Simulation summary

* Hf₀.₇₁Zr₀.₂Y₀.₀₉O₁.₉₆ glass: r2SCAN (remark: a learned potential made the glass) static dielectric constant 19.3
* amorphous Hf63Ti27Ta10 oxide: r²SCAN with HSE06's shift (remark: a learned potential made the glass) theoretical Tauc gap 4.33 eV, refractive index at 633 nm 2.174
* Al₀.₄₄Si₀.₃₂Mg₀.₂₄O₁.₅₄ glass: r²SCAN with HSE06's shift (remark: a learned potential made the glass) theoretical Tauc gap 5.76 eV, refractive index at 633 nm 1.606
* Ge₀.₁₁Si₀.₀₆Te₀.₃₉S₀.₄₄ glass: r²SCAN with HSE06's shift (remark: a learned potential made the glass) refractive index at 1550 nm 3.159
* silicon boron aluminum oxynitride glass (B/(Si+B+Al) = 0.19, Al/(Si+B+Al) = 0.14, N/(N+O) = 0.6): r²SCAN with HSE06's shift (remark: a learned potential made the glass) theoretical Tauc gap 4.83 eV, refractive index at 633 nm 1.799
* La₀.₆₄Nb₀.₃₆O₁.₈₆ glass: r²SCAN+rVV10 (remark: a learned potential made the glass) density 5.790 g/cm³, Young's modulus 79.9 GPa, mean coordination of the cations 6.62, mean bond length 2.337 Å, formation energy -3.47 eV/atom
* Ge–Sb–S glass (20 at.% Ge, 50 at.% Sb and 30 at.% S): r²SCAN+rVV10 (remark: a learned potential made the glass) density 4.961 g/cm³, Young's modulus 30.2 GPa, mean coordination 2.97, mean bond length 2.627 Å, formation energy -0.0341 eV/atom
* Ge₀.₁Sb₀.₀₇Te₀.₇S₀.₁₃ glass: r2SCAN (remark: a learned potential made the glass) static dielectric constant 32.0
* Si₀.₅Al₀.₂₅Y₀.₂₅O₁.₇₅ glass: r²SCAN+rVV10 (remark: a learned potential made the glass) density 3.291 g/cm³, Young's modulus 92.2 GPa, mean coordination of the cations 4.73, mean bond length 1.909 Å, formation energy -3.24 eV/atom
* amorphous Si75P25 oxide: r²SCAN+rVV10 (remark: a learned potential made the glass) density 2.261 g/cm³, Young's modulus 57.1 GPa, mean coordination of the cations 4.02, mean bond length 1.605 Å, formation energy -2.77 eV/atom
* Bi₀.₅Pb₀.₅O₁.₂₅ glass: r²SCAN with HSE06's shift (remark: a learned potential made the glass) theoretical Tauc gap 2.85 eV, refractive index at 633 nm 2.334
* Ge₀.₄₄Se₀.₅₆ glass: r²SCAN with HSE06's shift (remark: a learned potential made the glass; this method failed a lab check: Tauc gap, between like materials) theoretical Tauc gap 1.14 eV